First-principles data

According to r2SCAN+rVV10 with HSE06 band edges, monolayer SnO on Ag(111) (remark: this method failed a lab check: a barrier's change between two contacts, against spectra) has an n-type Schottky barrier of 1.351 eV and a p-type Schottky barrier of 2.638 eV.

At the r2SCAN+rVV10 with HSE06 band edges level, rock-salt TbAs (100) on a tetragonal SnO (001) substrate (remark: this method failed a lab check: a barrier's change between two metals on one substrate; 4f levels left out) shows an n-type Schottky barrier of -0.08 eV and a p-type Schottky barrier of 0.32 eV.

According to r2SCAN with HSE06 band edges, the ZnO (10-10)–HfC interface (remark: this method failed its lab check) has an n-type Schottky barrier of -0.41 eV and a p-type Schottky barrier of 2.91 eV.

At the r2SCAN+rVV10 with HSE06 band edges level, cubic La (100) on a cubic CaSe (100) substrate (remark: this method failed a lab check: a barrier's change between two metals on one substrate) shows an n-type Schottky barrier of 0.24 eV and a p-type Schottky barrier of 2.60 eV.

At the r2SCAN+rVV10 with HSE06 band edges level, Ti-terminated tetragonal perovskite-type PbTiO3 (100) with a Pb (111) overlayer shows an n-type Schottky barrier of 0.80 eV.

According to r2SCAN+rVV10 with HSE06 band edges, trigonal boria-type B2O3 (01−11) with an Al (111) overlayer has an n-type Schottky barrier of 2.75 eV.

According to r2SCAN with HSE06 band edges, the Si (100)–TaSi2 interface, with interfacial Y (remark: this method failed its lab check) has an n-type Schottky barrier of 0.47 eV and a p-type Schottky barrier of 0.65 eV.

At the r2SCAN+rVV10 with HSE06 band edges level, B-type pentoxide-type Ta2O5 (100) with a Sn (100) overlayer shows an n-type Schottky barrier of 0.54 eV.

According to r2SCAN with hybrid band edges, amorphous B0.9Ti0.1O1.55 on InGaAs2 (remark: a learned potential made the glass; this method failed its lab check) has a conduction-band offset ΔEc (insulator relative to the semiconductor) of 3.968 eV and a valence-band offset ΔEv (barrier for holes) of 4.183 eV.

At the r2SCAN+rVV10 with HSE06 band edges level, Fm-3m Co(110) on I-42m NiSi3P4(100) (remark: this method failed a lab check: a barrier's change between two metals on one substrate) shows an n-type Schottky barrier of 0.64 eV and a p-type Schottky barrier of 0.28 eV.

According to r2SCAN+rVV10 with HSE06 band edges, Ir(111) on CeO2(111) (fluorite structure) has an n-type Schottky barrier of 0.92 eV.

According to r2SCAN+rVV10 with HSE06 band edges, Pm-3m HoRh(110) on Pnma YCuS2(100) (remark: this method failed a lab check: a barrier's change between two metals on one substrate; 4f levels left out) has an n-type Schottky barrier of 0.61 eV and a p-type Schottky barrier of 2.04 eV.

At the r2SCAN with HSE06 band edges level, the GaSb (100)–Pt2Si interface (remark: this method failed a lab check: a barrier's change between two contacts on one III–V crystal; this method failed a lab check: a barrier's change between two nitrides or other such compounds on Si or Ge) shows an n-type Schottky barrier of 0.48 eV and a p-type Schottky barrier of 0.05 eV.

According to r2SCAN with HSE06 band edges, Ru on AlN(000-1) (remark: this method failed its lab check) has an n-type Schottky barrier of 3.12 eV and a p-type Schottky barrier of 2.49 eV.

At the r2SCAN+rVV10 with HSE06 band edges level, hexagonal Hf (0001) on a monoclinic Nb2O5 (100) substrate (remark: this method failed a lab check: a barrier's change between two metals on one substrate) shows an n-type Schottky barrier of 0.54 eV and a p-type Schottky barrier of 3.57 eV.

According to r2SCAN with HSE06 band edges, NbGa3 on diamond(110) (remark: this method failed its lab check) has an n-type Schottky barrier of 4.18 eV and a p-type Schottky barrier of 1.12 eV.

At the r2SCAN+rVV10 with HSE06 band edges level, tetragonal Ti5Se4 (100) on a cubic RuSi (110) substrate (remark: this method failed a lab check: a barrier's change between two metals on one substrate) shows an n-type Schottky barrier of 0.43 eV and a p-type Schottky barrier of 0.27 eV.

According to r2SCAN+rVV10 with HSE06 band edges, fluorite-type CeO2 (111) with a Rh (001) overlayer has an n-type Schottky barrier of 0.87 eV.

At the HSE06 level, Ni dopant on the interfacial W site of the WSi2(110)/Si(111) contact (1.95×10¹⁴/cm²) (remark: another sort of site lies lower; a lone dopant may differ; an idealized interface; the same calculation in r2SCAN failed its lab check) shows an electron Schottky barrier height of 0.44 eV and a p-type SBH of 0.72 eV.

At the r2SCAN+rVV10 with HSE06 band edges level, P-6m2 WC(10-10) on P63mc CdSe(11-20) (remark: this method failed a lab check: a barrier's change between two metals on one substrate) shows an n-type Schottky barrier of 0.04 eV and a p-type Schottky barrier of 1.41 eV.

At the r2SCAN+rVV10 with HSE06 band edges level, Pm-3m HfRu(110) on Pna21 BeSiN2(010) (remark: this method failed a lab check: a barrier's change between two metals on one substrate) shows an n-type Schottky barrier of 2.79 eV and a p-type Schottky barrier of 3.71 eV.

According to r2SCAN with HSE06 band edges, Sc3CoC4 on InAlP2(001) (remark: this method failed its lab check) has an n-type Schottky barrier of 0.74 eV and a p-type Schottky barrier of 1.49 eV.

At the r2SCAN with HSE06 band edges level, the Si (111)–NbPtSi interface (remark: this method failed its lab check) shows an n-type Schottky barrier of 0.42 eV and a p-type Schottky barrier of 0.70 eV.

According to r2SCAN with HSE06 band edges, ZrIr3 on GaN(0001) (remark: this method failed its lab check) has an n-type Schottky barrier of 1.52 eV and a p-type Schottky barrier of 1.63 eV.

According to r2SCAN with HSE06 band edges, NbSn2 on GaP(110) (remark: this method failed its lab check) has an n-type Schottky barrier of 1.29 eV and a p-type Schottky barrier of 0.94 eV.

At the r2SCAN+rVV10 with HSE06 band edges level, rhombohedral As (0001) on a tetragonal ZnGeP2 (110) substrate (remark: this method failed a lab check: a barrier's change between two metals on one substrate) shows an n-type Schottky barrier of 1.14 eV and a p-type Schottky barrier of 0.73 eV.

According to r2SCAN+rVV10 with HSE06 band edges, orthorhombic Cr3C2 (001) on a columbite CaNb2O6 (100) substrate (remark: this method failed a lab check: a barrier's change between two metals on one substrate) has an n-type Schottky barrier of 1.01 eV and a p-type Schottky barrier of 4.27 eV.

At the r2SCAN+rVV10 with HSE06 band edges level, Ga2O3 (01−12) (corundum type) with a Ni (111) overlayer shows an n-type Schottky barrier of 1.53 eV. Experiment gives Ni on Ga2O3 (β) a Schottky barrier for electrons of 1.1 eV (298 K, Ni/Au contact, ideality factor 1.08).

According to r2SCAN+rVV10 with HSE06 band edges, orthorhombic perovskite-type CaZrO3 (001) with a Cr (110) overlayer has an n-type Schottky barrier of 0.90 eV.

According to r2SCAN with HSE06 band edges, the BAs (001)–Er3Si5 interface (remark: this method failed a lab check: a barrier's change between two contacts on one III–V crystal; this method failed a lab check: a barrier's change between two nitrides or other such compounds on Si or Ge; 4f levels left out) has an n-type Schottky barrier of 1.25 eV and a p-type Schottky barrier of 0.51 eV.

According to r2SCAN with HSE06 band edges, Na on GaAs(001) (remark: this method failed a lab check: a barrier's change between two contacts on one III–V crystal; this method failed a lab check: a barrier's change between two nitrides or other such compounds on Si or Ge) has an n-type Schottky barrier of 0.47 eV and a p-type Schottky barrier of 0.75 eV.

At the r2SCAN with HSE06 band edges level, the Si (110)–Hf interface shows an n-type Schottky barrier of 0.32 eV and a p-type Schottky barrier of 0.80 eV. In the lab, Hf on Si shows a Schottky barrier for electrons of 0.58 eV (n-type Si) and a Schottky barrier for holes of 0.6 eV (p-type).